r2SCAN+rVV10 run on Ba2Mo3As3 (space group P-6m2) finished: magnetization M = 0.00 Bohr magnetons per atom